Simulation summary

| crystal | case | functional | Re off-centering distance d_off [Å] |
|---|---|---|---|
| GaN | substitutional Re impurity at the Ga site, q = +2, 2 unpaired spins | DFT-r2SCAN | 0.06 |